Computed values

[HSE06 on r2SCAN geometries] reduced-density amorphous InGaZnO4 (ρ = 5.53 g cm⁻³), Ga atom (bonded to 5 O at 1.83 to 2.19 Å), defect-free, quenched sample 2 (remark: such values missed their lab check; a learned potential made the glass): ⁷¹Ga C_Q = 26.5 MHz